Calculated properties

monoclinic Li₂SO₄ by r2SCAN → ∂Eg/∂p 109 meV/GPa, calculated change in band gap per unit volumetric strain -4.30 eV, calculated slope of the minimum direct gap vs. ln(V/V0) -4.44 eV, bulk modulus 39.5 GPa; vs experimental value: Li2SO4 (fcc, Fm-3m): bulk modulus = 19.7 GPa (single crystal, 920 K, calculated from measured elastic constants, Brillouin scattering)
Cu2GaAlS4 in I-4 by r2SCAN → ∂Eg/∂p 64.3 meV/GPa, calculated change in band gap per unit volumetric strain -5.60 eV, calculated slope of the minimum direct gap vs. ln(V/V0) -5.60 eV, bulk modulus 87.2 GPa
Fe₂B₂O₅ in P1̄ by r²SCAN+U → ∂Eg/∂p 5.4 meV/GPa, calculated change in band gap per unit volumetric strain -0.65 eV, calculated slope of the minimum direct gap vs. ln(V/V0) 2.25 eV, log-log slope of magnetic moment versus volume 0.02, bulk modulus 119 GPa
BaLaCuO₂(BO₃) in P4bm by r2SCAN → ∂Eg/∂p 5.2 meV/GPa, calculated change in band gap per unit volumetric strain -0.59 eV, calculated slope of the minimum direct gap vs. ln(V/V0) 0.66 eV, log-log slope of magnetic moment versus volume 0.01, bulk modulus 114 GPa
C₁₄H₉ClN₂O₂S in P1̄ by r²SCAN+rVV10 → ∂Eg/∂p -104 meV/GPa, calculated change in band gap per unit volumetric strain 1.31 eV, calculated slope of the minimum direct gap vs. ln(V/V0) 1.29 eV, bulk modulus 12.6 GPa
CoRuF₆ in P1 by r²SCAN+U → ∂Eg/∂p -12.0 meV/GPa, calculated change in band gap per unit volumetric strain 0.78 eV, calculated slope of the minimum direct gap vs. ln(V/V0) 0.71 eV, log-log slope of magnetic moment versus volume 0.10, bulk modulus 65.6 GPa
MgZrSe₂ in P6₃/mmc by r2SCAN → ∂Eg/∂p 2.2 meV/GPa, calculated change in band gap per unit volumetric strain -0.19 eV, calculated slope of the minimum direct gap vs. ln(V/V0) -1.82 eV, bulk modulus 89.7 GPa
KLaTe₂ in R3̄m by r²SCAN+rVV10 → ∂Eg/∂p -71.6 meV/GPa, calculated change in band gap per unit volumetric strain 2.02 eV, calculated slope of the minimum direct gap vs. ln(V/V0) 1.86 eV, bulk modulus 28.2 GPa